Calculated properties

AlCl₃* on bixbyite Y₂O₃(111) fluorinated with 3.1 bridging F per nm², non-dissociative adsorption, θ = 0.52 nm⁻²; r2SCAN+rVV10; shortest Cl(adsorbate)-Y(surface) bond length 2.87 Å; shortest Al(adsorbate)-O(surface) bond length 1.74 Å; largest Al-Cl bond length change upon adsorption 0.145 Å